{"formula": "O_i near the SiO₂/4H-SiC interface, polar (0001) and (000-1) faces", "case": "0.6 Å deep in amorphous SiO₂, counted from interface 2 (C face (0001̄) of 4H-SiC), coordinated by 2 Si at charge 0, by 2 Si at charge -2", "xc": "DFT-HSE06", "remark": "one site in one model; a metastable level; includes a wider rearrangement of the stack; its rebonding leaves an atom further out short of a bond; the defect moves or rebonds away from this site; this method missed its lab check", "transition level above valence band of 4H-SiC (0/-1) [eV]": 3.07, "transition level below conduction band of 4H-SiC (0/-1) [eV]": 0.07, "transition level above valence band of amorphous SiO2 (0/-1) [eV]": 5.29, "transition level below conduction band of amorphous SiO2 (0/-1) [eV]": 2.18}